Computed values

Calculations on As2BaMg2O8 in R-3, No. 148 with r²SCAN yield a calculated least direct gap of 4.58 eV.
Calculations on Ga5Pt3Sm2 in Ibam, No. 72 with r²SCAN yield a bulk modulus of 127 GPa.
Calculations on GeSi2Y5 in I4/mcm, No. 140 with r²SCAN yield a largest atomic moment of 0.15 μB, a magnetisation of 0.05 T and a size of the spin polarisation at Fermi level of 64 %.
With HSE06, we obtain for chalcopyrite LiInTe2 in I-42d a net magnetic moment of 0.0 μB per atom.
Calculations on CoFeSm in Imma, No. 74 with r²SCAN yield a width of the hyperbolic range of photon energy of 0.00 eV, a chroma C* of 2, a lightness L* of 80, a redness a* of 1, a yellowness b* of 2 and a least plasma energy over polarisations of 3.18 eV.
With r²SCAN+rVV10, we obtain for Bi2Ti4Zn in I4/mcm, No. 140 a volume of 20 Å³ per atom.
With r²SCAN, we obtain for Al5Co6Fe in Cmmm, No. 65 a shear modulus of 122 GPa and a Young's modulus of 298 GPa.
Calculations on CoGa5Sc in P4/mmm, No. 123 with r²SCAN yield a width of the hyperbolic range of photon energy of 0.00 eV, a chroma C* of 5, a lightness L* of 78.2, a redness a* of -1, a yellowness b* of -5 and a least plasma energy over polarisations of 3.70 eV.
Calculations on MgSb2Zn2 in P-3m1, No. 164 with r²SCAN yield a bulk modulus of 53 GPa.
With r²SCAN with the coupling to phonons, we obtain for Li3O8Sc5 in R-3m, No. 166 a Sommerfeld coefficient γ in r2SCAN, with any correction for spin-orbit coupling of 14.16 mJ/(mol K²).
Calculations on Mn4Nb2O9 in P-3c1, No. 165 with Boltzmann equation in the hybrid HSE06 yield a share of the lattice thermal conductivity that is tunnelling between modes at 300 K by the Boltzmann equation in HSE06 of 19.12 % and a mean width of the phonons, as a share of their frequency, at 300 K by the Boltzmann equation in HSE06 of 3.80 %.
With the bands' velocities (r²SCAN, with PBEsol's spin-orbit correction), we obtain for SbSc3Te2 in Immm, No. 71 a plasma energy in r2SCAN of 4.11 eV.
Calculations on B6Nb2Ti3 in Cmmm, No. 65 with r²SCAN yield a net magnetic moment of 0.0 μB per atom.
Calculations on the CoIn8Y2 (111) surface in P4/mmm, No. 123 with r²SCAN yield a surface energy of 0.9 J/m².
With r²SCAN, we obtain for Zr2Zn2Al in Cmmm a density of 6.34 g/cm³, an energy above competing phases of 20 meV/atom, a cohesive energy of 4.00 eV/atom and a states at Fermi level of 0.43 per eV per atom.
With HSE06, we obtain for Mg2O4Pt in Imma, No. 74 a calculated least direct gap of 2.91 eV and a calculated band gap with spin-orbit coupling of 2.98 eV.